First-principles data

PET-OMat-S (machine-learned potential) run on Ca3Ag3As2Sb in P-62m, (10-10) surface, 12.5 Å film finished: surface energy = 0.80 J/m²
HSE06 run on LiLaSn2 in Cmcm finished: density of states within about 0.2 eV of the Fermi level = 0.240 states/eV per atom
r2SCAN run on Rb2NaAs in P6_3/mmc, (11-20) slab, 10.8 Å slab finished: surface energy = 0.30 J/m²
HSEsol run on MnP-type FeAs in Pnma, (001) surface, 5.9 Å film (remark: not the ground state; doubtful: it includes the strain energy of another functional's geometry) finished: surface energy = 0.65 J/m²
PET-OMat-S (machine-learned potential) run on Ca2AgGaSe4 in I-42m finished: shear modulus (Hill average) = 6.77 GPa, Young's modulus (Hill average) = 19.18 GPa, elastic constant C11 = 44.86 GPa, elastic constant C12 = 35.38 GPa, elastic constant C13 = 33.88 GPa, elastic constant C33 = 48.46 GPa
PBEsol run on ordered Ga0.6Al0.4P0.4Sb0.6 in Cm, (010) slab, 8.3 Å slab finished: electron affinity = 4.19 eV
HSE06+D3 run on SnZnS2 in Cm, nanosheet, layer number N = 1 finished: mean distance to the nearest neighbour = 2.408 Å, height between the outermost atoms = 3.026 Å, lattice constant a = 3.779 Å, lattice constant b = 10.31 Å
LDA run on RbK2SnSb3 in Cm, (010) surface, 4.3 Å film finished: calculated smallest direct gap = 0.232 eV
PET-OMAD-S (machine-learned potential) run on Sc3Te4 in Pbam, neutral Te vacancy (4-fold site), 28-atom supercell, Sc-rich conditions finished: defect formation energy = 1.23 eV
r2SCAN+D4 run on CuZnF5 in C2/c, O substitutional on F (site 1 of 3), 1 out of 20 (remark: not the ground state) finished: net spin moment of the cell = 9 μB, largest spin moment on one atom = 1.250 μB
r2SCAN+rVV10 run on NbRuNiAl in I-4m2, (100) slab, 4.0 Å slab finished: surface energy = 2.57 J/m²
r2SCAN run on MgIrZn2 in Fmmm finished: lattice constant a = 5.371 Å, lattice constant b = 5.374 Å, lattice constant c = 7.936 Å, density = 10.07 g/cm³, mean distance to the nearest neighbour = 2.686 Å, mean distance from Zn to its 12 nearest neighbours = 2.727 Å
PET-MAD-S 1.6 (machine-learned potential) run on BaMgAu2Ga in I-4m2, (100) slab, 8.9 Å slab finished: surface energy = 0.83 J/m²
r2SCAN run on Ti3MoRu2 in P4/mmm, Au substitutional on Ru, 1 out of 8 finished: density of states within about 0.4 eV of the Fermi level = 0.640 states/eV per atom
PET-MAD-S 1.6 (machine-learned potential) run on Ga6P2AsSb3 in P1, neutral Ga vacancy (site 6 of 6), 24-atom cell, from the pure elements finished: defect formation energy = 2.54 eV
LDA run on VNiGa in P63/mmc, (11-20) surface, 8.2 Å film finished: work function = 5.14 eV
r2SCAN run on CsTe4 in P2_1/c, neutral interstitial Te, supercell of 40 atoms finished: largest shift of a host atom = 0.730 Å
PBEsol run on SrAu3Ag2 in P6/mmm, Cu substituting for Au, 1 in 18 finished: density of states within about 0.4 eV of the Fermi level = 0.384 states/eV per atom
r2SCAN run on Hf2Ti2N in Cmmm finished: density = 9.356 g/cm³, mean distance to the nearest neighbour = 2.143 Å, lattice constant a = 6.988 Å, lattice constant b = 7.449 Å, lattice constant c = 3.183 Å, mean distance from Ti to its nearest neighbour = 2.085 Å
MACE-MPA-0 (machine-learned potential) run on Mn2GaGe in I4mm, (100) slab, 8.1 Å slab finished: surface energy = 1.51 J/m²
r2SCAN run on CdAt2, nanosheet finished: electron affinity = 3.72 eV
HSE06+D3(BJ) run on β-GaSe in P63/mmc, Ti substituting for Ga, 1 in 16 finished: calculated gap between filled and empty levels = 0.000 eV, net spin moment of the cell = 1 μB, largest spin moment on one atom = 0.840 μB
PBEsol+SOC run on Co6CuAg in Pmm2 finished: net moment = 1.27 μB per atom
MACE-MPA-0 (machine-learned potential) run on CsBaIrH6 in F-43m finished: shear modulus (Hill average) = 9.02 GPa, Young's modulus (Hill average) = 25.14 GPa, elastic constant C11 = 58.43 GPa, elastic constant C12 = 29.62 GPa, elastic constant C44 = 6.54 GPa, Poisson's ratio (Hill average) = 0.393
WC run on Mg3TiRh4 in P4/mmm, Pd substituting for Rh, 1 in 16 finished: density of states within about 0.4 eV of the Fermi level = 0.382 states/eV per atom
PBE0-1/3 run on chalcopyrite copper aluminum ditelluride, P substitutional on Cu, 1 out of 8 (remark: doubtful) finished: calculated widest gap near the Fermi level = 1.517 eV, calculated gap between filled and empty levels = 1.517 eV [observed: undoped CuAlTe2 (I-42d): band gap = 2.06 eV (approximate)]
HSE06 run on cotunnite-type calcium fluoride, Ba substitutional on Ca, 1 out of 8 finished: calculated widest gap near the Fermi level = 9.583 eV, calculated gap between filled and empty levels = 9.583 eV [observed: undoped CaF2 (Fm-3m): band gap = 12.1 eV (bulk)]
HISS run on Sc4PdCu2Ga in R-3m finished: calculated band gap = 0.00 eV
r2SCAN+D3(BJ) run on silicon disulfide in P2_1/c, Ge substitutional on Si, 1 out of 12 finished: lattice constant a = 6.192 Å, lattice constant b = 7.825 Å, lattice constant c = 5.853 Å, mean distance from the doped site to its 4 nearest neighbours = 2.221 Å, change in volume per atom = 0.558 %
MACE-MPA-0 (machine-learned potential) run on In5Ga2P5As2 in Cm, neutral Ga-on-In antisite (site 3 of 5), supercell size: 42 atoms, reference: pure elements finished: defect formation energy = -0.27 eV
LDA run on ordered Al0.5Ga0.5P0.25Sb0.75 in Amm2 finished: highest zone-centre vibration of the computed cell = 385.6 cm⁻¹
HSE06 run on Ti2MoGa2 in P4/mbm (remark: doubtful: it includes the strain energy of another functional's geometry) finished: energy of formation = -0.38 eV per atom